First-principles data

Au₃Bi₄Sm₃ in I-43d | r2SCAN+rVV10 | per-atom electron population of the occupied Sm(5d) states 2.2 | VBM-referenced center of mass of the occupied Sm 5d partial DOS -2.35 eV | per-atom electron population of the occupied Au(5d) states 9.6 | VBM-referenced center of mass of the occupied Au 5d partial DOS -4.99 eV | per-atom electron population of the occupied Bi(6s) states 1.7 | VBM-referenced center of mass of the occupied Bi 6s partial DOS -10.87 eV
BiCa₂GaO₆ in P2₁/c | DFT-r2SCAN | per-atom electron population of the occupied Ga(4p) states 0.7 | VBM-referenced center of mass of the occupied Ga 4p partial DOS -3.13 eV | per-atom electron population of the occupied O(2p) states 5.1 | VBM-referenced center of mass of the occupied O 2p partial DOS -1.47 eV
Ac₃I₂O₁₀ in I4/mmm | DFT-r2SCAN | per-atom electron population of the occupied Ac(6d) states 1.0 | normalized first moment of the occupied Ac 6d projected density of states about E_F -4.03 eV | per-atom electron population of the occupied Ac(5f) states 0.4 | normalized first moment of the occupied Ac 5f projected density of states about E_F -3.52 eV | per-atom electron population of the occupied I(5p) states 2.0 | normalized first moment of the occupied I 5p projected density of states about E_F -6.93 eV
F₅HPu in C2/c | r2SCAN+rVV10 | per-atom electron population of the occupied F(2p) states 5.4 | VBM-referenced center of mass of the occupied F 2p partial DOS -3.89 eV
BiFRb₄ in Cmcm | r2SCAN+rVV10 | per-atom electron population of the occupied F(2p) states 5.7 | VBM-referenced center of mass of the occupied F 2p partial DOS -5.39 eV
AgCoF₆Fr₂ in Immm | r2SCAN+U | per-atom electron population of the occupied Ag(4d) states 9.9 | VBM-referenced center of mass of the occupied Ag 4d partial DOS -0.96 eV | per-atom electron population of the occupied Co(3d) states 6.6 | VBM-referenced center of mass of the occupied Co 3d partial DOS -5.25 eV | per-atom electron population of the occupied F(2p) states 5.7 | VBM-referenced center of mass of the occupied F 2p partial DOS -2.98 eV
BiLa₃Sb₂ in Immm | r2SCAN+rVV10 | per-atom electron population of the occupied La(5d) states 1.9 | per-atom electron population of the occupied La(4f) states 0.2 | normalized first moment of the occupied La 4f projected density of states about E_F -1.15 eV | per-atom electron population of the occupied Bi(6s) states 1.6 | normalized first moment of the occupied Bi 6s projected density of states about E_F -10.14 eV | per-atom electron population of the occupied Bi(6p) states 3.7
Mg₂NiZn₃ in R-3m | DFT-r2SCAN | per-atom electron population of the occupied Ni(3d) states 9.1 | normalized first moment of the occupied Ni 3d projected density of states about E_F -1.67 eV | per-atom electron population of the occupied Zn(3d) states 10 | normalized first moment of the occupied Zn 3d projected density of states about E_F -7.65 eV
InNp₂Pt₂ in P4/mbm | DFT-r2SCAN | per-atom electron population of the occupied In(5s) states 1.1 | normalized first moment of the occupied In 5s projected density of states about E_F -5.62 eV | per-atom electron population of the occupied In(5p) states 1.9 | normalized first moment of the occupied In 5p projected density of states about E_F -2.47 eV
Hf3Ga3Al in Cmcm | DFT-r2SCAN | per-atom electron population of the occupied Al(3p) states 2.2 | normalized first moment of the occupied Al 3p projected density of states about E_F -3.68 eV
TmAu in Cmcm | DFT-r2SCAN | per-atom electron population of the occupied Tm(5d) states 2.1 | normalized first moment of the occupied Tm 5d projected density of states about E_F -2.65 eV | per-atom electron population of the occupied Au(5d) states 9.5 | normalized first moment of the occupied Au 5d projected density of states about E_F -5.35 eV
Ca6Cu2Au in Immm | DFT-r2SCAN | per-atom electron population of the occupied Cu(3d) states 9.9 | normalized first moment of the occupied Cu 3d projected density of states about E_F -3.11 eV | per-atom electron population of the occupied Au(5d) states 9.9 | normalized first moment of the occupied Au 5d projected density of states about E_F -4.43 eV
CsVO2(SO4) in Pbcm | DFT-r2SCAN | per-atom electron population of the occupied O(2p) states 4.8 | VBM-referenced center of mass of the occupied O 2p partial DOS -2.53 eV
La₅Mg₈Sn₈ in C2/m | DFT-r2SCAN | per-atom electron population of the occupied Sn(5p) states 3.7 | normalized first moment of the occupied Sn 5p projected density of states about E_F -2.32 eV
Mg₂NiO₆W in R3 | r2SCAN+U | per-atom electron population of the occupied Ni(3d) states 8.2 | VBM-referenced center of mass of the occupied Ni 3d partial DOS -2.37 eV | per-atom electron population of the occupied W(5d) states 3.0 | VBM-referenced center of mass of the occupied W 5d partial DOS -4.65 eV | per-atom electron population of the occupied O(2p) states 5.1 | VBM-referenced center of mass of the occupied O 2p partial DOS -2.66 eV
GaRhZn in C2/m | DFT-r2SCAN | per-atom electron population of the occupied Rh(4d) states 8.6 | normalized first moment of the occupied Rh 4d projected density of states about E_F -2.63 eV | per-atom electron population of the occupied Zn(3d) states 10 | normalized first moment of the occupied Zn 3d projected density of states about E_F -7.57 eV | per-atom electron population of the occupied Ga(4s) states 1.1 | normalized first moment of the occupied Ga 4s projected density of states about E_F -7.07 eV
Be₂O₆SnSr₂ in R-3m | DFT-r2SCAN | per-atom electron population of the occupied Sn(5s) states 0.6 | VBM-referenced center of mass of the occupied Sn 5s partial DOS -6.75 eV | per-atom electron population of the occupied Sn(5p) states 1.0 | VBM-referenced center of mass of the occupied Sn 5p partial DOS -4.16 eV | per-atom electron population of the occupied O(2p) states 5.2 | VBM-referenced center of mass of the occupied O 2p partial DOS -2.20 eV
potassium bromate (KBrO₃) in R3m | DFT-r2SCAN | per-atom electron population of the occupied K(3p) states 6.0 | VBM-referenced center of mass of the occupied K 3p partial DOS -11.29 eV | per-atom electron population of the occupied Br(4p) states 2.4 | VBM-referenced center of mass of the occupied Br 4p partial DOS -5.87 eV | per-atom electron population of the occupied O(2p) states 4.8 | VBM-referenced center of mass of the occupied O 2p partial DOS -2.09 eV
BiMoTi in Cmcm | r2SCAN+rVV10 | per-atom electron population of the occupied Ti(3d) states 2.9 | normalized first moment of the occupied Ti 3d projected density of states about E_F -1.70 eV | per-atom electron population of the occupied Mo(4d) states 5.3 | normalized first moment of the occupied Mo 4d projected density of states about E_F -2.31 eV | per-atom electron population of the occupied Bi(6s) states 1.8 | normalized first moment of the occupied Bi 6s projected density of states about E_F -10.87 eV
Br₂Cs₂HfI₄ in C2/m | r2SCAN+rVV10 | per-atom electron population of the occupied Cs(5p) states 6.0 | VBM-referenced center of mass of the occupied Cs 5p partial DOS -7.30 eV | per-atom electron population of the occupied Hf(5d) states 2.6 | per-atom electron population of the occupied I(5p) states 5.4 | VBM-referenced center of mass of the occupied I 5p partial DOS -1.28 eV | per-atom electron population of the occupied Br(4p) states 5.4
TeO2 in P-1 | r2SCAN+rVV10 | per-atom electron population of the occupied Te(5s) states 1.5 | VBM-referenced center of mass of the occupied Te 5s partial DOS -8.45 eV | per-atom electron population of the occupied Te(5p) states 1.8 | VBM-referenced center of mass of the occupied Te 5p partial DOS -4.64 eV | per-atom electron population of the occupied O(2p) states 5.0 | VBM-referenced center of mass of the occupied O 2p partial DOS -3.15 eV
MgSc₂Y in P4/mmm | DFT-r2SCAN | per-atom electron population of the occupied Y(4d) states 2.3 | normalized first moment of the occupied Y 4d projected density of states about E_F -0.86 eV | per-atom electron population of the occupied Sc(3d) states 1.9 | normalized first moment of the occupied Sc 3d projected density of states about E_F -0.80 eV
La3Rh2Ga4 in C2/m | DFT-r2SCAN | per-atom electron population of the occupied La(5d) states 2.1 | normalized first moment of the occupied La 5d projected density of states about E_F -2.24 eV | per-atom electron population of the occupied La(4f) states 0.2 | normalized first moment of the occupied La 4f projected density of states about E_F -1.54 eV | per-atom electron population of the occupied Rh(4d) states 8.3 | normalized first moment of the occupied Rh 4d projected density of states about E_F -2.59 eV
Al₃AuSc₂ in Pmm2 | DFT-r2SCAN | per-atom electron population of the occupied Sc(3d) states 1.9 | normalized first moment of the occupied Sc 3d projected density of states about E_F -1.78 eV | per-atom electron population of the occupied Au(5d) states 9.6 | normalized first moment of the occupied Au 5d projected density of states about E_F -5.33 eV | per-atom electron population of the occupied Al(3p) states 2.5 | normalized first moment of the occupied Al 3p projected density of states about E_F -2.99 eV
In₂PbS₄ in Pnma | DFT-r2SCAN | per-atom electron population of the occupied Pb(6s) states 1.9 | VBM-referenced center of mass of the occupied Pb 6s partial DOS -6.73 eV | per-atom electron population of the occupied Pb(6p) states 1.4 | per-atom electron population of the occupied In(5s) states 0.9 | VBM-referenced center of mass of the occupied In 5s partial DOS -5.88 eV | per-atom electron population of the occupied In(5p) states 1.6
PuRu3C in Pm-3m | DFT-r2SCAN | per-atom electron population of the occupied C(2p) states 3.1 | normalized first moment of the occupied C 2p projected density of states about E_F -5.66 eV
AuBiGe in C2 | r2SCAN+rVV10 | per-atom electron population of the occupied Au(5d) states 9.6 | normalized first moment of the occupied Au 5d projected density of states about E_F -4.76 eV | per-atom electron population of the occupied Ge(4s) states 1.5 | normalized first moment of the occupied Ge 4s projected density of states about E_F -8.52 eV | per-atom electron population of the occupied Ge(4p) states 2.7 | normalized first moment of the occupied Ge 4p projected density of states about E_F -3.17 eV
Ga₃MoTi₄ in I4/mmm | DFT-r2SCAN | per-atom electron population of the occupied Ti(3d) states 2.9 | normalized first moment of the occupied Ti 3d projected density of states about E_F -1.98 eV | per-atom electron population of the occupied Mo(4d) states 5.4 | normalized first moment of the occupied Mo 4d projected density of states about E_F -2.32 eV | per-atom electron population of the occupied Ga(4s) states 1.1 | normalized first moment of the occupied Ga 4s projected density of states about E_F -7.38 eV
CMnSc₂Sn in P4/mmm | DFT-r2SCAN | per-atom electron population of the occupied Sc(3d) states 1.9 | normalized first moment of the occupied Sc 3d projected density of states about E_F -2.58 eV | per-atom electron population of the occupied Mn(3d) states 5.5 | normalized first moment of the occupied Mn 3d projected density of states about E_F -3.20 eV | per-atom electron population of the occupied Sn(5s) states 1.4 | normalized first moment of the occupied Sn 5s projected density of states about E_F -8.08 eV
Ga₂InSb₃ in Cc | r2SCAN+rVV10 | per-atom electron population of the occupied In(5s) states 1.1 | VBM-referenced center of mass of the occupied In 5s partial DOS -6.02 eV | per-atom electron population of the occupied In(5p) states 1.9 | per-atom electron population of the occupied Ga(4s) states 1.2 | VBM-referenced center of mass of the occupied Ga 4s partial DOS -7.01 eV | per-atom electron population of the occupied Ga(4p) states 2.0
NiPSr in P2₁3 | DFT-r2SCAN | per-atom electron population of the occupied Ni(3d) states 9.0 | normalized first moment of the occupied Ni 3d projected density of states about E_F -2.01 eV | per-atom electron population of the occupied P(3p) states 4.4 | normalized first moment of the occupied P 3p projected density of states about E_F -3.58 eV
Cr₂GaO₆ in P4₂/mnm | r2SCAN+U | per-atom electron population of the occupied O(2p) states 4.8 | normalized first moment of the occupied O 2p projected density of states about E_F -3.32 eV